SrNi2(AsO4)2 (I4_1cd) by r2SCAN+U => crystal density 5.27 g cm⁻³, energy above the lowest-energy combination of other phases -19 meV per atom